Computed values

Calculations on the reaction Si-H + NH3 → Si-NH2 + H2 of one molecule with one Si-H bond in silicon-rich hydrogenated amorphous silicon nitride (SiN:H) with 13% H (modelled as Si52N56H16) (at one 1.48 Å bond picked as typical, with the attacked Si bonded to H at 1.48, N at 1.75, N at 1.77 and Si at 2.41 Å, and the leaving H to 1 Si, with the molecule beside it, before it reacts) with r2SCAN+rVV10 (remark: the glass is a bond-switching model; other bonds change too) yield a distance from the attacked Si to the leaving H of 1.49 Å, a distance from the attacked Si to the molecule's N of 3.76 Å, a distance from the molecule's N to the transferred H of 1.02 Å and a distance from the leaving H to the transferred H of 3.71 Å.
With r2SCAN+rVV10, we obtain for the reaction Si-H + HBr → Si-Br + H2 of one molecule with one Si-H bond in a-Si:H supercell of composition H12Si108 (hydrogen atomic fraction 10%) (at one 1.5 Å bond picked for a low product, with the attacked Si bonded to 1 H and 3 Si, and the leaving H to 1 Si, with the molecule beside it, before it reacts) (remark: a learned potential made the glass) a distance from the attacked Si to the leaving H of 1.48 Å, a distance from the attacked Si to the molecule's Br of 3.97 Å, a distance from the molecule's Br to the transferred H of 1.46 Å and a distance from the leaving H to the transferred H of 2.49 Å.